ZnInAsTe in R3m by PBEsol (remark: doubtful: the gap is so narrow that the bands may be inverted) => electron band mass 0.03 mₑ
Ca2HgBr6 in C2/m by HSE12s+SOC => electron band mass 0.43 mₑ
Ca2AlBiO6 in P2_1/c by LDA => electron band mass 0.69 mₑ
Cs4CrSe3S in Cm by r2SCAN (remark: doubtful) => electron band mass 2.25 mₑ